1. Ca<sub>4</sub>CdO<sub>5</sub> (C2/m): r²SCAN formation energy per atom -2.8 eV per atom